Calculated properties

compound  space group  system  method  remark  result
AlIn3  Pm-3m  -  DFT (PBEsol)  doubtful  density of states within about 0.2 eV of the Fermi level 0.512 states/eV per atom; mean Fermi velocity 11.76 10⁵ m/s
Pb2SSe  P-1  P-1 order  PBEsol0  doubtful: it includes the strain energy of another functional's geometry  energy relative to the C2/m order 1.730 meV/atom
TaW  No. 10  -0.5% uniaxial deformation along [100]  PET-MAD-S 1.6 (machine-learned potential)  -  energy relative to the unstrained cell 0.277 meV/atom; uniaxial stress, positive in tension -1.056 GPa
YGaAs₂  No. 156  at 4 GPa  vdW-DF-C09  -  theoretical smallest direct gap 0.852 eV